First-principles data

According to GGA-PBE, NaAgSc2Te3Se in P4/mmm has a formation enthalpy of -0.89 eV per atom.